First-principles data

Calculations on a neutral Au-on-Ge antisite in CaAu2GaGe (P4/nmm) (30-atom cell) with HISS yield a density of states within about 0.4 eV of the Fermi energy of 0.335 states/eV per atom.

Calculations on a VAlO3(110) slab (P21/m, monoclinic) (d_slab = 10.4 Å) with DFT-r2SCAN (remark: not the ground state) yield a maximum site-projected spin moment of 1.665 μB.

With DFT-PBEsol, we obtain for a Li dopant on an Au site in Ni2AuSn4 (R-3m, rhombohedral) (substituted fraction x = 1/4) an energy of substitution of 0.1 eV.

With DFT (LDA), we obtain for a neutral missing Al atom (next to 12 Ag) in Ag8Al3 (C2/m, monoclinic) (calculated in a cell of 33 atoms) a density of states within about 0.4 eV of the Fermi energy of 0.287 states/eV per atom.

With DFT-HSE06, we obtain for Cs2K2TeSe (Imma) an average volume per atom of 44 Å3/atom.

Calculations on Rb4KH5 (R-3m, rhombohedral) with SCAN (remark: doubtful: it includes the strain energy of another functional's geometry) yield an enthalpy of formation of -0.3 eV/atom.

With PET-OMat-S (machine-learned potential), we obtain for AgCuNiSn (R-3m, rhombohedral) an average volume per atom of 15 Å3/atom.

Calculations on Zr6NiSi5 (P-1, triclinic) (pair in the far arrangement) with DFT-PBEsol yield a density of states within about 0.4 eV of the Fermi energy of 0.562 states/eV per atom.

With DFT-HSE06, we obtain for an In dopant on a Sn site (site 2 of 2) in SnTaO3 (C2, monoclinic) (substituted fraction x = 1/6) a calculated gap between the highest occupied and lowest unoccupied levels of 0.000 eV.

Calculations on an atomically thin sheet of Ag2WSe4 (I-42m, tetragonal) (1-layer) with DFT-HSE06 (remark: doubtful: it includes the strain energy of another functional's geometry) yield an enthalpy of formation of -0.3 eV/atom.

Calculations on the (10-10) surface of CaBi (P63/mmc) (8.4 Å film) with MACE-MPA-0 (machine-learned potential) yield a γ_surf of 0.5 J/m^2.

With DFT-PBEsol, we obtain for TaNb3N4O4 (C2, monoclinic) a me* of 0.35 m_e.

With r2SCAN+D3(BJ), we obtain for In2S3 (diindium trisulfide) (Pbam, orthorhombic) a me* of 0.20 m_e.

With HISS, we obtain for a HgZnSeTe(11-20) slab (P3m1, trigonal) (d_slab = 10.7 Å) a calculated band gap of 1.7 eV.

Calculations on Cl substituting for O (site 1 of 2) in Ba2SrO3 (Fddd) (1 in 12) with TASK yield a calculated largest Eg near the Fermi energy of 3.497 eV and a calculated gap between the highest occupied and lowest unoccupied levels of 0.000 eV.

Calculations on the (110) surface of HfZr3Au2 (P4mm) (6.9 Å film) with DFT-PBEsol yield a density of states within about 0.2 eV of the Fermi energy of 1.514 states/eV per atom.